{"compound": "NbVAu2Al2", "space_group": "C2/m", "method": "MACE-MPA-0 (machine-learned potential)", "ω_max(Γ) of the simulation cell [cm⁻¹]": 265.5, "mixing enthalpy with respect to P63/mmc NbAuAl and P63/mmc VAuAl [meV/atom]": -10.44}
{"compound": "Co4Ge", "space_group": "I4/m", "method": "PET-OMat-S (machine-learned potential)", "ω_max(Γ) of the simulation cell [cm⁻¹]": 260.4}
{"compound": "Rb3NaCuI5", "space_group": "Imm2", "method": "HSE06 hybrid DFT", "ω_max(Γ) of the simulation cell [cm⁻¹]": 199.6}
{"compound": "MgCdSe2", "space_group": "I41/amd", "method": "DFT-LDA", "ω_max(Γ) of the simulation cell [cm⁻¹]": 225.4}
{"compound": "Zn3HgSe4", "space_group": "P-43m", "method": "GGA-PBEsol", "ω_max(Γ) of the simulation cell [cm⁻¹]": 210.6, "mixing enthalpy with respect to F-43m ZnSe and F-43m HgSe [meV/atom]": 14.67}
{"compound": "NaLa2TaSO5", "space_group": "Pc", "method": "r2SCAN meta-GGA", "ω_max(Γ) of the simulation cell [cm⁻¹]": 735.1, "mixing enthalpy with respect to P21/c NaLa2TaO6 and P21/c NaLa2TaS6 [meV/atom]": 35.92}
{"compound": "rock-salt magnesium selenide", "space_group": "Fm-3m", "method": "DFT-LDA", "ω_max(Γ) of the simulation cell [cm⁻¹]": 334.0}
{"compound": "MoCo3", "space_group": "Pm-3m", "method": "SevenNet-l3i5 (machine-learned potential)", "ω_max(Γ) of the simulation cell [cm⁻¹]": 307.5}
{"compound": "InAl2GaP3As", "space_group": "Amm2", "method": "r2SCAN meta-GGA", "ω_max(Γ) of the simulation cell [cm⁻¹]": 432.0, "mixing enthalpy with respect to Amm2 InGa3P3As and Amm2 InAl3P3As [meV/atom]": -1.565}
{"compound": "ScNi2Si2", "space_group": "I4/mmm", "method": "MACE-MPA-0 (machine-learned potential)", "ω_max(Γ) of the simulation cell [cm⁻¹]": 430.8}
{"compound": "Ra2SeF2", "space_group": "I4/mmm", "method": "PET-MAD-S 1.6 (machine-learned potential)", "ω_max(Γ) of the simulation cell [cm⁻¹]": 243.0}
{"compound": "Sn2Si", "space_group": "C2/m", "method": "GFN1-xTB (tight binding)", "ω_max(Γ) of the simulation cell [cm⁻¹]": 432.1}
{"compound": "KI2", "space_group": "C2/m", "method": "PET-OMAD-S (machine-learned potential)", "ω_max(Γ) of the simulation cell [cm⁻¹]": 153.7}
{"compound": "BiSbNb2O8", "space_group": "Cm", "method": "SevenNet-0 (machine-learned potential)", "ω_max(Γ) of the simulation cell [cm⁻¹]": 836.8}
{"compound": "AgTlInAlF6", "space_group": "F-43m", "method": "DFT-LDA", "ω_max(Γ) of the simulation cell [cm⁻¹]": 602.3}
{"compound": "Zr2Rh2AsP", "space_group": "P-4m2", "method": "r2SCAN meta-GGA", "ω_max(Γ) of the simulation cell [cm⁻¹]": 291.8, "mixing enthalpy with respect to F-43m ZrRhAs and F-43m ZrRhP [meV/atom]": 4.460}
{"compound": "CaNiSi2", "space_group": "C2/m", "method": "MACE-MPA-0 (machine-learned potential)", "ω_max(Γ) of the simulation cell [cm⁻¹]": 366.0}
{"compound": "K2Li2STe", "space_group": "P4mm", "method": "HSEsol+SOC", "ω_max(Γ) of the simulation cell [cm⁻¹]": 409.8}
{"compound": "Cd3HgZn2Te3Se3", "space_group": "Cm", "method": "HSE06 hybrid DFT", "ω_max(Γ) of the simulation cell [cm⁻¹]": 202.3, "mixing enthalpy with respect to Cm Cd3HgZn2Te6 and Cm Cd3HgZn2Se6 [meV/atom]": 12.34}
{"compound": "CaInSI", "space_group": "R3m", "method": "r²SCAN+rVV10", "ω_max(Γ) of the simulation cell [cm⁻¹]": 245.5}
{"compound": "Cu2InBTeSe3", "space_group": "P1", "method": "HSE06 hybrid DFT", "ω_max(Γ) of the simulation cell [cm⁻¹]": 554.7, "mixing enthalpy with respect to I-4 Cu2InBSe4 and I-4 Cu2InBTe4 [meV/atom]": 13.16}
{"compound": "LaLu3S4TeSe", "space_group": "P1", "method": "HSE06 hybrid DFT", "ω_max(Γ) of the simulation cell [cm⁻¹]": 328.1, "mixing enthalpy with respect to C2/m Lu4S4TeSe and C2/m La4S4TeSe [meV/atom]": 19.74}
{"compound": "Ac4N2Se3", "space_group": "C2/m", "method": "GGA-PBEsol", "ω_max(Γ) of the simulation cell [cm⁻¹]": 541.8}
{"compound": "CdSe", "space_group": "P42/mnm", "method": "r2SCAN meta-GGA", "ω_max(Γ) of the simulation cell [cm⁻¹]": 191.5}